formula & space group & case & theory & work function [eV] \\
\hline
NpAsS & P4/nmm & (100) surface, 7.6 Å film & SOGGA & 3.70 \\